DFT results

compound, system, theory, remark, shortest bond length Si-Si [Å], longest bond length Si-Si [Å], bond length Si-Ta (to the adsorbate) [Å]
clean Si(100)-p(2×2) surface with asymmetric dimers, "surface Si atom (bonded to 3 Si, and to Ta of the adsorbate; 0.3 Å below the adsorbate-free surface's top heavy atom) beside reacted TaCl5 (split into Cl4Ta (on Si) and Cl (on Si)), surface coverage 0.85 nm⁻²", r²SCAN+rVV10, other products may be lower, 2.36, 2.44, 2.49